DFT results

- Fe₂Pt₃Ni₂ (Cm, No. 8), -2% equibiaxial strain in (010): EAM (force field) energy relative to the unstrained cell 7.341 meV/atom, mean in-plane stress, positive in tension -4.721 GPa
- TiC (P6₃/mmc, No. 194): PBEsol longitudinal speed of sound in a polycrystal 9.596 km/s, transverse speed of sound in a polycrystal 5.524 km/s, elastic Debye temperature 834.1 K; vs expt.: TiC (Fm-3m): longitudinal speed of sound = 10.09 km/s (ceramic, 96% dense, pulse-echo ultrasonic), transverse speed of sound = 6.1 km/s (ceramic, 96% dense, pulse-echo ultrasonic), Debye temperature = 940 K (from elastic constants)
- B₄N₂PSb (Cm, No. 8): r2SCAN density of states within about 0.2 eV of the Fermi level 0.133 states/eV per atom
- Pb₃Sc₂Cr₂As₂O₅ (I4/mmm, No. 139): SOGGA net magnetic moment 0.00 μB/atom